Calculated properties

Hf2FeGe2 (No. 12) | DFT (r2SCAN) (remark: metallic, and in good metals electrons carry most of the heat) | bulk-to-shear modulus ratio: 1.82 | compressional wave velocity: 4.77 km/s | shear wave velocity: 2.69 km/s | average sound velocity: 2.99 km/s | Debye temp.: 348 K | theoretical minimum κL: 0.86 W/(m K)
K2CeSc2Se6 (No. 12) | r²SCAN+rVV10 | bulk-to-shear modulus ratio: 1.71 | compressional wave velocity: 3.90 km/s | shear wave velocity: 2.23 km/s | average sound velocity: 2.48 km/s | Debye temp.: 240 K | theoretical minimum κL: 0.49 W/(m K)
NiAuF (No. 31) | DFT (r2SCAN) (remark: metallic, and in good metals electrons carry most of the heat) | bulk-to-shear modulus ratio: 2.06 | compressional wave velocity: 3.24 km/s | shear wave velocity: 1.76 km/s | average sound velocity: 1.96 km/s | Debye temp.: 240 K | theoretical minimum κL: 0.63 W/(m K)
BaSr2MoN4 (No. 31) | DFT (r2SCAN) | bulk-to-shear modulus ratio: 3.96 | compressional wave velocity: 4.50 km/s | shear wave velocity: 1.96 km/s | average sound velocity: 2.21 km/s | Debye temp.: 241 K | theoretical minimum κL: 0.63 W/(m K)
Cu2Cr3HfSe8 (No. 166) | DFT (r2SCAN) (remark: metallic, and in good metals electrons carry most of the heat) | bulk-to-shear modulus ratio: 2.61 | compressional wave velocity: 4.36 km/s | shear wave velocity: 2.19 km/s | average sound velocity: 2.46 km/s | Debye temp.: 266 K | theoretical minimum κL: 0.64 W/(m K)
Na2Cr2NpS6 (No. 12) | DFT (r2SCAN) | bulk-to-shear modulus ratio: 1.65 | compressional wave velocity: 4.43 km/s | shear wave velocity: 2.56 km/s | average sound velocity: 2.85 km/s | Debye temp.: 307 K | theoretical minimum κL: 0.70 W/(m K)
ordered Ba0.75Sr0.25Ag (No. 6) | DFT (r2SCAN) (remark: metallic, and in good metals electrons carry most of the heat) | bulk-to-shear modulus ratio: 2.05 | compressional wave velocity: 2.73 km/s | shear wave velocity: 1.48 km/s | average sound velocity: 1.65 km/s | Debye temp.: 151 K | theoretical minimum κL: 0.30 W/(m K)
BaCu5AuP2 (No. 123) | DFT (r2SCAN) (remark: metallic, and in good metals electrons carry most of the heat) | bulk-to-shear modulus ratio: 2.85 | compressional wave velocity: 3.86 km/s | shear wave velocity: 1.89 km/s | average sound velocity: 2.12 km/s | Debye temp.: 247 K | theoretical minimum κL: 0.65 W/(m K)